We ran HSE06 on r2SCAN geometries on a Zn atom (bonded to 4 O; 3.49 Å from the defect) at an O vacancy holding two H (charge 0; as two H on metals; the missing O was bonded to 3 In and 1 Zn; nearest metals In at 1.7 Å, Zn at 2.3 Å, In at 2.4 Å, In at 2.7 Å and In at 3.6 Å) in a-In-Zn-O (cation ratio In:Zn = 1:3) (remark: such values missed their lab check; a learned potential made the glass) and found that its zinc-67 quadrupolar coupling C_Q is 26.0 MHz.